Simulation summary

[EAM (force field)] Ag7Au2Cu6 (R3): maximum zone-centre phonon frequency ω_max of the modelled cell = 215.5 cm^-1, enthalpy of mixing ΔH_mix from the P-3m1 end members Au3Cu2 and Ag3Cu2 = 7.558 meV per atom
[MACE-MPA-0 (machine-learned potential)] TlInCdGeSe4 (I222): maximum zone-centre phonon frequency ω_max of the modelled cell = 242.6 cm^-1
[MACE-MPA-0 (machine-learned potential)] ordered Hf1.5Ti0.5Pt3 (Amm2): maximum zone-centre phonon frequency ω_max of the modelled cell = 193.7 cm^-1, enthalpy of mixing ΔH_mix from the I4/mmm end members Hf2Pt3 and Ti2Pt3 = 4.708 meV per atom
[GGA-PBEsol] ordered BaPbHf0.5Zr1.5O6 (P-4m2): maximum zone-centre phonon frequency ω_max of the modelled cell = 819.4 cm^-1